First-principles data

We ran AK13 on Sr8Sn3GeP8 [#1] and found that its calculated bandgap energy is 1.03 eV.